copper dialuminide (110)/Ag₂SiS₃(10-1) contact by r²SCAN+rVV10 with HSE06 band edges (remark: this method failed a lab check: a barrier's change between two metals on one substrate) => electron Schottky barrier 1.07 eV, hole Schottky barrier 1.44 eV
hafnium(10-11)/arsenic triselenide (010) stack by r²SCAN+rVV10 => shortest interatomic distance across the interface 2.57 Å, dipole-induced potential shift at the interface -0.70 eV
indium disilicate (110)/Sr₃P₄(100) heterojunction by r²SCAN+rVV10 with HSE06 band edges => VBO (In₂Si₂O₇ relative to Sr₃P₄) -3.62 eV, CBO (In₂Si₂O₇ relative to Sr₃P₄) -0.34 eV
Ba₃Au on top of a-HfO₂ by r²SCAN with HSE06 band edges (remark: a learned potential made the glass; doubtful) => hole Schottky barrier 4.616 eV